Computed values

Formula & Case & Method & Remark & Surface reaction energy before product desorption [eV] \\
\hline
Si(100)-(2×1):Cl with one Cl on each dimer atom & etch step (*Ge)2SiCl2 → the surface without it + SiCl2(g) (SiCl2 leaving; once the site has reacted with 1 Cl2; Ge in place of three of the site's Si neighbours), 1.18 nm² surface cell & r2SCAN+rVV10 & not checked against measurements; includes the strain of a crowded layer & 1.07 \\